Calculated properties

crystal	symmetry	method	result
MnAu2	Pnma	r2SCAN	states at Fermi level with spin-orbit coupling 0.36 per eV per atom
Ce2Rh3Be	R-3m	r2SCAN	colour CIELAB (L*) 81; colour CIELAB (a*) 0.00; colour CIELAB (b*) 1; colour CIELAB (C*) 1
Ca5Zn4Ge	P4/mmm	r2SCAN	colour CIELAB (L*) 80; colour CIELAB (a*) 1; colour CIELAB (b*) 1; colour CIELAB (C*) 1
MgZnTe2	Pnma	r2SCAN+rVV10	volume 35.6 Å³/atom